isolated Ne⁰–Al⁰ atom pair, lowest electronic state found, relative to the separate atoms | scalar-relativistic CCSD(T) (remark: not checked against measurements) | interatomic potential at 0.1 Å: 9784.5 eV | interatomic potential at 0.15 Å: 5088.0 eV | interatomic potential at 0.2 Å: 3062.6 eV | interatomic potential at 0.25 Å: 1959.9 eV | interatomic potential at 0.3 Å: 1300.1 eV | interatomic potential at 0.35 Å: 892.6 eV
the reactant complex of the gas-phase protolysis Al(CH3)2Cl + N2H4 → Al(NH2NH)(CH3)2 + HCl, singlet | PBE0-D3(BJ)//ωB97X-D3(BJ) (remark: not checked against measurements) | relative enthalpy at 298 K (vs. separated reactants): -123.4 kJ mol⁻¹